First-principles data

At the r²SCAN+rVV10 on rev-vdW-DF2 geometries level, an ordered monolayer of the phosphonic acid C11H26NO3P (R-PO(OH)2 → RPO3H* + ½ H2, R = 11-aminoundecyl) on pristine Co(0001) (4.76 molecules per nm², 1 per cell) (remark: not checked against measurements) shows an energy change per molecule on reaction of the gas with the uncoated surface (negative if energy is released) of -2.78 eV and a Φ_bare of 5.12 eV.
At the optB88-vdW on rev-vdW-DF2 geometries level, an ordered monolayer of the carboxylic acid C5H10O2 (R-COOH → RCOO* + ½ H2, R = butyl) on pristine Cu(110) (5.58 molecules per nm², 1 per cell) (remark: not checked against measurements; a thicker slab binds a little more weakly) shows an energy change per molecule on reaction of the gas with the uncoated surface (negative if energy is released) of -1.61 eV.